compound, system, theory, remark, atoms-in-molecules (AIM) charge on Ru in the ground state [e], "final-state partial charge on Ru from Bader analysis, including the charge of the core hole [e]"
bare Ru(0001), "surface Ru atom (bonded to H and 9 Ru; level with the adsorbate-free surface's top heavy atom; one of 2 alike) beside reacted SiHCl3 (split into Cl2Si (on Ru), H (on Ru) and Cl (on Ru)), coverage 0.99 per nm²", r²SCAN on r²SCAN+rVV10 geometries, other products may be lower, 0.03, -0.25